## MgZnSe2 (P-4m2), Sr substituting for Zn, ordered alloy
r2SCAN+rVV10 results
closest strontium–selenium distance, charge state +1: 2.88 Å
off-center displacement of Sr (charge state +1): 0.32 Å